Simulation summary

[r²SCAN] HfSiN2O (P21), In substituting for Si, 1 in 6: substitution energy = 5.8 eV
[LDA] HfTiSe4 (No. 164), selenium-site bismuth (next to 3 Ti), on 1 of 16 sublattice sites (remark: doubtful: it includes the strain energy of another functional's geometry): substitution energy = 1.9 eV